First-principles data

| Formula | Case | Theory | Distance from the O atom to its nearest neighbour, B (charge 0) [Å] |
|---|---|---|---|
| zinc-blende boron monophosphide | O in an interstitial position | HSE06 | 1.38 |
| zinc-blende boron monoarsenide | O in an interstitial position | HSE06 | 1.37 |